- clean 2×1 reconstruction of Si(001), using a four-dimer slab cell, reaction AsH3(g) → AsH2* + H* (dissociative adsorption) at the two atoms of one dimer (bare Si and bare Si), A = 1.18 nm² per surface cell: r2SCAN+rVV10 transition-state interatomic distance of the As–Si bond made in the reaction 2.40 Å, transition-state interatomic distance of the H–Si bond made in the reaction 2.15 Å, d(As–H) at the TS (bond cleaved) 1.63 Å, lower limit of the transition-state imaginary frequency 844 1/cm
- bare Si0.5Ge0.5(100) in the p(2×2) buckled-dimer reconstruction, reaction AsH3 → AsH2* + H*, A = 1.22 nm² per cell: r2SCAN+rVV10 (remark: one random arrangement of the alloy) d_TS(As–Si) of the bond formed in the reaction 2.38 Å, d_TS(H–Ge) of the bond formed in the reaction 1.92 Å, d_TS(As–H) of the bond cleaved in the reaction 1.75 Å, lower limit of the transition-state imaginary frequency 738 1/cm, zero-point vibrational energy (ZPVE) correction to the transition-state energy vs separated reactants -0.04 eV